formula; system; functional; result
CCCHCC adsorbate on the CoAl(110) slab with mixed Al–Co termination and a pre-existing adlayer of 5.5 AlCl units per nm²; slab area 0.91 × 10⁻¹⁴ cm² per cell; rev-vdW-DF2; "shortest C–Co bond length between adsorbate and surface 1.92 Å; shortest C–Al bond length between adsorbate and surface 2.17 Å; d_max(C-C) within the adsorbate 1.42 Å; C–H bond distance in the adsorbate 1.10 Å"
CH2CCH2O adsorbed on the Co(0001) surface; -; rev-vdW-DF2; "shortest C–Co bond length between adsorbate and surface 1.91 Å; shortest O–Co bond length between adsorbate and surface 1.97 Å; longest intra-adsorbate C-H bond length 1.11 Å; d_max(C-C) within the adsorbate 1.53 Å; C–O bond distance in the adsorbate 1.45 Å"